At the r2SCAN meta-GGA level, interstitial fluorine at the 30° Shockley partial with an arsenic core in cubic gallium arsenide (GaAs) (space group F-43m) (Burgers vector 1/6⟨112⟩, line along ⟨110⟩, glide plane (111), core structure: glide set, with its core atoms paired along the line, one defect per 16.0 Å of line) shows a distance from F to its nearest atom (at the core, charge -1) of 1.92 Å, a Löwdin charge of F (at the core, charge -1) of -0.54 e, a distance of its best site from the core's centre (charge -1) of 0.3 Å and an excess Voronoi volume of its best site in the clean core (charge -1) of 4.6 %.
According to HSE06 hybrid DFT, Fe hopping between interstitial positions in hafnon (HfSiO4) (path: the lowest for long-range travel along one line, charge 0) (remark: the supercell may bias an open shell's anisotropy; not checked against measurements) has a slope of the migration barrier with tensile biaxial strain in the (001) plane of -40 meV/%, a slope of the migration barrier with tensile strain under uniaxial stress along [100] (minimum over orientations) of -28 meV/% and a slope of the migration barrier with tensile strain under uniaxial stress along [100] (maximum over orientations) of -10 meV/%.
According to r2SCAN meta-GGA, vacancy-mediated Na diffusion in cubic ruthenium silicide (RuSi) (space group Pm-3m) (replacing silicon, with a silicon-site vacancy as its partner) has a Bader charge of Na (in the lowest state) of 0.75 e, a magnetic moment of Na (in the lowest state) of 0 μB, a relaxation volume (in the lowest state) of -3.4 Å³, a shortest Na-Ru distance (in the lowest state) of 2.62 Å and a shortest Na-Si distance (in the lowest state) of 2.85 Å.
At the PBE0-D3(BJ) on r²SCAN+rVV10 geometries level, the reaction Ge-Se + NH3 → Ge-NH2 + H-Se of one molecule with one Ge-Se bond in amorphous GeSe2 (lowest found in a search over such bonds) (remark: barely checked against measurements; a learned potential made the glass; probably about 0.2 eV too low, to judge by coupled cluster on molecules; a higher saddle may lie on the way) shows a transition-state energy (relative to the free gas and the empty glass) of 0.29 eV.
At the HSE06 ΔSCF on r²SCAN+rVV10 geometries level, an O atom (in C4H10AlO3; bonded to H and O; donating an H bond to O) of the adsorbed product of the step O-AlEt2* + O3 → O-AlEt(CH2CH2-OOOH)* (earlier: AlEt3 monomer binds at O-H and loses Et as C2H6) on silanol-terminated SiO2 (α-cristobalite, (101) face) with 4.9 single ≡Si–OH sites per nm² (adsorption density 0.61 nm⁻²) (remark: its lab check passed, but had no case like this; the product may have lower forms; less sure, as electrons probably drifted into a level that the hole pulls down) shows a core-level O 1s binding energy (from the vacuum level of the adsorbate-free surface, calibrated to one measured line) of 539.10 eV and a core-level O 1s binding-energy shift (relative to the substrate's own line) of 1.15 eV.
According to HSE06 hybrid DFT, a V_N–F complex near the pseudomorphic Al0.25Ga0.75N/GaN(0001) interface (1.0 Å into the Al0.25Ga0.75N from interface 1, the Ga face, (0001), of GaN against Al0.25Ga0.75N) (remark: one site in one model; shallow levels aren't counted) has a stable charge with the Fermi level at the VBM of GaN of 2 e and a stable charge with the Fermi level at the CBM of GaN of 0.00 e.
According to LAK on r²SCAN geometries, a Zn atom (with a share of the trapped electrons; neighbours O at 1.97, 2.03 and 2.12 Å; nearest metal Zn at 2.53 Å; 1.76 Å from the defect) at an O vacancy holding one H (charge -1; as H on metal; the missing O was bonded to 1 In, 1 Ga and 2 Zn; nearest metals Zn at 1.6 Å, Zn at 1.8 Å, Ga at 2.2 Å, In at 2.3 Å and Zn at 2.6 Å) in amorphous In-Ga-Zn oxide (In:Ga:Zn = 1:3:6) (remark: such values missed their lab check; a learned potential made the glass; it may ionize in a larger cell; metals trap two of the electrons, and in HSE06 such forms are almost never as stable as charge +1; the sign means little, as η is near 1) has a quadrupole coupling C_Q of ⁶⁷Zn of 20.8 MHz and a field-gradient asymmetry η of 0.99.
According to DD-r²SCAN, In on Si's site next to Pt on Si's site in diamond cubic Si (space group Fd-3m) (net spin 1 μB at charge 0 and 0 μB at charge -1) has a mass-weighted displacement ΔQ between the charge states (0/-1) of 2.85 amu^½ Å and a largest displacement of an atom between the charge states (0/-1) of 0.15 Å.
According to PBEsol ΔSCF on r²SCAN+rVV10 geometries, a surface Al atom (bonded to 3 O, and to Cl of the adsorbate; 0.5 Å below the adsorbate-free surface's top heavy atom) beside intact adsorbed AlCl3 on bare amorphous Al2O3 substrate (adsorption density 0.90 nm⁻²) (remark: its lab check passed, but had no case like this; one small patch, and a learned potential made the glass; partly dissociated, with a bond stretched by over 18%; a bond of the surface opens) has a core-level Al 2p3/2 binding-energy shift (relative to the substrate's own line) of 0.75 eV.
At the PBEsol on HSE06 geometries level, Ni on the Al site (Ni_Al) in wurtzite AlN (space group P63mc) (charge -1, spin 1, about Cs symmetry, nucleus: N with 3 Al at 1.83 to 1.86 Å and 1 Ni at 2.01 Å, 2.01 Å from the atom with the most spin, mean of 2 alike) shows an isotropic ¹⁴N hyperfine coupling a of 5.61 MHz, an axial ¹⁴N hyperfine coupling b (A∥ = a + 2b) of 2.56 MHz, a quadrupole coupling eQVzz/h of ¹⁴N of 0.99 MHz and a net spin on the atom (in its Voronoi cell) of 0.114 electrons.
At the rev-vdW-DF2 level, the reaction Pt(CH3)2(cod)* + O* → Pt(cyclo[CH2CH2CHCHCH2CHCHCH])(CH3)2* + OH* on Pt(111) (cod: 1,5-cyclooctadiene) shows a C-H distance in the transition state (breaking bond) of 1.37 Å, a H-O distance in the transition state (forming bond) of 1.22 Å, a magnitude of the transition state's imaginary frequency (rigid slab) of 1128 cm-1, a net Bader charge on the adsorbate in the transition state of -0.01 e and a zero-point correction to the forward barrier of -0.17 eV.
At the r²SCAN + T-matrix and Boltzmann transport level, Rh on the In site (Rh_In) in rhombohedral zinc indium gallium oxide (ZnInGaO4) (space group R3m) (charge-neutral defect, ordered configuration, averaged over crystal directions) (remark: this method missed its lab check; the real, disordered material conducts heat much less well) shows a threshold defect concentration (lowering the lattice thermal conductivity at 300 K by 10%) of 2.6e+20 cm⁻³.